- Mg2PN3 (Cmc21): r²SCAN density 3.12 g/cm³, energy above competing phases -244 meV/atom, cohesive energy 4.65 eV/atom
- rhombohedral AlO$_{2}$H (R-3m): r²SCAN density 3.27 g/cm³, cohesive energy 5.37 eV/atom; vs expt.: AlO2H (diaspore, Pnma): density = 3.44 g/cm³ (printed as specific gravity)